Formula  Case  Method  Remark  Energy of formation from the perovskites, 0.875 BaTiO3 + 0.125 KTaO3 [meV per formula unit]
perovskite BaTiO3 with 1 K for Ba and 1 Ta for Ti per 8 formula units  one quasi-random cell, stress-free  HSE06 on r2SCAN+rVV10 geometries  not checked against measurements  23.2